Computed values

slab model of the tetragonal ZrO2 (101) surface (P42/nmc, free-standing, 5 cation layers), indexed on a 3.6 × 3.6 × 5.2 Å cell, with 3 NH3 taken up on each face per 45 Å² cell by r²SCAN+rVV10 (remark: not checked against measurements) -> mean Bader charge of NH3 bound to 1 cation (at the surface) 0.02 e